Calculated properties

[PBEsol] Sc2InGaS6 in Cm, +2% biaxial strain in the (001) plane, other dimensions held: average electron effective mass = 0.84 m0